Simulation summary

MACE-MPA-0 (machine-learned potential) predicts that W2MoO9 in Cmmm (+3% (001) biaxial strain) has an elastic strain energy of 33.86 meV per atom and a direction-averaged in-plane stress σip (positive for tension) of 10.93 GPa.